DFT results

## ordered W0.5Mo0.5O3 (P2_1/m, No. 11), +2% biaxial strain in the (001) plane
PBE0@PBE results
calculated band gap: 3.71 eV

## ordered In0.5Sc0.25Al0.25N (Cm, No. 8), +2% uniaxial strain along [100]
DFT (r2SCAN) results
calculated band gap: 1.60 eV

## Li2SnWO6 (P4/m, No. 83), at 10 GPa
hybrid DFT (HSE06) results
calculated band gap: 3.80 eV

## InB3P4 (Amm2, No. 38)
hybrid DFT (HSE06) results
calculated band gap: 0.00 eV